gaseous GeBrI3, name: bromotriiodogermane by ωB97X-D3(BJ) → Hirshfeld charge on the Ge atom 0.24 e, Hirshfeld charge on the Br atom -0.10 e, Hirshfeld charge on each I atom -0.05 e
gaseous GeHCl2, name: dichlorogermyl radical by ωB97X-D3(BJ) → Hirshfeld charge on the Ge atom 0.33 e, Hirshfeld charge on the H atom -0.03 e, Hirshfeld charge on each Cl atom -0.15 e, Hirshfeld spin population on the Ge atom 0.66, Hirshfeld spin population on the H atom 0.11, Hirshfeld spin population on each Cl atom 0.11